GGA-PBEsol gives a ferroelectric lithium niobate(11-20) slab (7.7 Å film) an ionization energy of 7.20 eV.
PBE+D3(BJ) predicts that a sheet of 4H-CdI2 (space group P63mc) (1 layer) has an ionization energy of 6.28 eV.
DFT-LDA gives a sheet of PbSnO2 (space group P4mm) (2 layers) (remark: doubtful) an ionization energy of 3.50 eV.
r²SCAN gives an Al5 As4 P1(100) slab (space group Imm2) (8.0 Å film) an ionization energy of 5.74 eV.
HSE06@PBE predicts that the (0001) surface of hexagonal La2O3 (space group P-3m1) (6.0 Å film) has an ionization energy of 6.67 eV.
r²SCAN+rVV10 predicts that a freestanding sheet of Ge1 Se8 Sn3 (space group P-3m1) (1 layer) has an ionization energy of 6.18 eV.
PBE+D3(BJ) gives a freestanding sheet of S1 Se1 W1 (space group R3m) (3 layers) (remark: doubtful) an ionization energy of 3.80 eV.
DFT-LDA predicts that the (010) surface of Na3In2CoO6 (space group C2/m) (4.7 Å film) has an ionization energy of 3.84 eV.
PBE+D3(BJ) gives a Cd2 S1 Te1(11-20) slab (space group P3m1) (6.5 Å film) an ionization energy of 5.55 eV.
GGA-PBEsol gives a 15R-zinc sulphide(11-20) slab (space group R3m) (7.6 Å film) an ionization energy of 6.15 eV. In experiments on ZnS (phase not stated), the ionisation energy is 7.5 eV (photothreshold).
r²SCAN predicts that a freestanding sheet of Ge1 Pb3 Se4 (remark: doubtful) has an ionization energy of 4.44 eV.
rVV10 gives a freestanding sheet of Mo1 Te4 W1 (space group Cm) (2 layers) (remark: doubtful) an ionization energy of 4.88 eV.
AM05 predicts that a Cd2 S1 Se1(11-20) slab (space group P3m1) (8.4 Å film) has an ionization energy of 6.01 eV.
GGA-PBE gives a PbCl2-type calcium fluoride(010) slab (5.3 Å film) an ionization energy of 8.44 eV. In experiments on CaF2 (Fm-3m), the ionisation energy is 11.96 eV (printed as work function, counted from valence band top).
GGA-PBEsol predicts that a diamond cubic silicon(111) slab (12.5 Å film, hydrogen-capped) has an ionization energy of 4.73 eV.
GGA-PBE predicts that an Al3 In1 P2 Sb2(010) slab (space group Cm) (4.2 Å film) has an ionization energy of 5.39 eV.
PW91 predicts that a freestanding sheet of chromium tribromide (CrBr3) has an ionization energy of 6.39 eV.
r²SCAN+D3(BJ) gives a freestanding sheet of Hg1 Pb1 Te2 (space group R3m) (2 layers) (remark: doubtful) an ionization energy of 5.32 eV.
GGA-PBEsol gives a Hf1 Mo1 N2 O2(110) slab (space group C2/m) (11.2 Å film) an ionization energy of 5.99 eV.
PBEsol+D3 gives the (010) surface of NaLiAl2Se4 (space group C2221) (9.6 Å film) an ionization energy of 4.41 eV.
SCAN predicts that a lonsdaleite germanium(11-20) slab (16.2 Å film, hydrogen-capped) has an ionization energy of 4.39 eV.
GGA-PBE predicts that a rocksalt sodium iodide(110) slab (11.3 Å film) has an ionization energy of 5.65 eV. Experiment gives NaI (Fm-3m) an ionisation energy of 7.26 eV (photoelectric threshold).
GGA-PBE predicts that the (100) surface of KNaSe (space group Pnma) (8.1 Å film) has an ionization energy of 3.48 eV.
PBE0@PBE gives a Ge1 O4 Sn1(100) slab (space group Cmmm) (9.8 Å film) an ionization energy of 9.50 eV.